Cu2 Ga1 Ir1 in No. 123
functional: DFT-r2SCAN
remark: metallic, and in good metals electrons carry most of the heat
bulk-to-shear modulus ratio: 2.43
P-wave velocity VP: 4.97 km/s
transverse wave speed cT: 2.57 km/s
average speed of sound: 2.87 km/s
Debye temperature TD: 366 K
κph,min: 1.0 W/(m K)

Au6 Pd5 Zr1 in No. 65
functional: DFT-r2SCAN
interband ε2 at 0.5 eV: 86
interband ε2 at 0.75 eV: 55
interband ε2 at 1 eV: 40
interband ε2 at 1.25 eV: 32
interband ε2 at 1.5 eV: 31
interband ε2 at 2 eV: 23